First-principles data

- Hg5Zn3S7Se (P3m1), -1% biaxial strain in the (11-20) plane: PET-MAD-S 1.6 (machine-learned potential) volume 24 Å³ per atom
- ordered Cd0.5Mg0.5Cl2 (I-4): PBE volume 32 Å³ per atom